r2SCAN+rVV10 run on OH-terminated α-cristobalite SiO2(101) with 4.9 single Si-OH groups per nm², band of the bend of OH bonded to Si (mixed with the Si-O stretch of OH bonded to Si; the 3rd highest in wavenumber of 4 such; one mode per cell) at the reacting site after the step O-H* + Si(nPr)(OMe)3 → O-Si(nPr)(OMe)2* + MeOH, in-plane cell area of 1.6 nm² (remark: not checked against measurements; the product may have lower forms) finished: infrared intensity (per cell, field normal to the surface) = 130 km/mol